[LDA] PtAu (11-20) surface [P-6m2], 12.5 Å slab: surface energy σ = 2.13 J/m2